Q: What does HSE06 give for a substitutional Ag impurity at the Si site in beta-Si3N4 (charge -2, spin 1/2, about Cs symmetry, nucleus: N with 2 Si at 1.66 to 1.67 Å and 1 Ag at 2.04 Å, 2.04 Å from the atom with the most spin)?
A: The principal component of A(¹⁴N) with the smallest absolute value is 30.0 MHz, the ¹⁴N HFC principal value A_ii (second largest in magnitude) is 30.7 MHz, the ¹⁴N hyperfine A-tensor eigenvalue with the largest absolute value is 75.8 MHz and the core-polarization contribution to the ¹⁴N isotropic hyperfine coupling constant is -14.7 MHz.

Q: What does HSE06 give for the N vacancy paired with a substitutional Al impurity at the B site in h-BN in P6_3/mmc, no. 194 (at the measured lattice, charge 0, spin 1/2, about C2 symmetry, nucleus: N with 3 B at 1.43 to 1.46 Å, 1.43 Å from the atom with the most spin, mean of 2 alike)?
A: The principal component of A(¹⁴N) with the smallest absolute value is 0.66 MHz, the ¹⁴N HFC principal value A_ii (second largest in magnitude) is 1.56 MHz, the ¹⁴N hyperfine A-tensor eigenvalue with the largest absolute value is 3.62 MHz and the core-polarization contribution to the ¹⁴N isotropic hyperfine coupling constant is -0.04 MHz.

Task: estimate the HSE06 result for a substitutional Ga impurity at the Al site paired with a substitutional Ca impurity at the Al site in 2H-AlN (charge +1, spin 1, about C1 symmetry, nucleus: N with 2 Al at 1.90 to 1.93 Å, 1 Ga at 1.95 Å and 1 Ca at 2.22 Å, with the most spin).
Answer: principal component of A(¹⁴N) with the smallest absolute value -5.77 MHz, ¹⁴N HFC principal value A_ii (second largest in magnitude) -6.05 MHz, ¹⁴N hyperfine A-tensor eigenvalue with the largest absolute value 48.1 MHz and core-polarization contribution to the ¹⁴N isotropic hyperfine coupling constant -17.9 MHz

Q: What does HSE06 give for a substitutional B impurity at the Ga site paired with a substitutional As impurity at the N site in wurtzite GaN in P6_3mc, no. 186 (charge +1, spin 1/2, about Cs symmetry, nucleus: N with 1 B at 1.57 Å and 3 Ga at 2.01 to 2.06 Å, 2.87 Å from the atom with the most spin, mean of 3 alike)?
A: The principal component of A(¹⁴N) with the smallest absolute value is 7.00 MHz, the ¹⁴N HFC principal value A_ii (second largest in magnitude) is 7.14 MHz, the ¹⁴N hyperfine A-tensor eigenvalue with the largest absolute value is 20.9 MHz and the core-polarization contribution to the ¹⁴N isotropic hyperfine coupling constant is -4.61 MHz.

Q: What does HSE06 give for a substitutional P impurity at the Si site paired with a substitutional B impurity at the Si site in sinoite (Si2N2O) (charge -1, spin 1/2, about C1 symmetry, nucleus: N with 1 B at 1.59 Å, 1 P at 1.68 Å and 1 Si at 1.74 Å, 1.68 Å from the atom with the most spin) (remark: this charge is never the stable one)?
A: The principal component of A(¹⁴N) with the smallest absolute value is 75.9 MHz, the ¹⁴N HFC principal value A_ii (second largest in magnitude) is 76.7 MHz, the ¹⁴N hyperfine A-tensor eigenvalue with the largest absolute value is 93.5 MHz and the core-polarization contribution to the ¹⁴N isotropic hyperfine coupling constant is -3.78 MHz.